Simulation summary

Task: estimate the optB88-vdW//r2SCAN+rVV10 result for chlorotrimethylsilane adsorbed on bare Cu(111) (0.88 nm² cell) (remark: not checked against measurements).
Answer: molecular adsorption energy (negative if bound) -0.54 eV

Q: What does ωB97M-V//r2SCAN+rVV10 give for tetrakis(tert-butoxo)hafnium adsorbed on a full inhibitor layer of butylphosphonic acid (bound by BuPO3H2 + OH* → PC4H10O3* + H2O; 3.3 per nm²) on OH-terminated amorphous HfO2 (6.7 OH nm⁻²) (1.19 nm² cell) (remark: not checked against measurements; crowded by its periodic images; one patch of a glass that a learned potential made)?
A: The molecular adsorption energy (negative if bound) is -1.15 eV.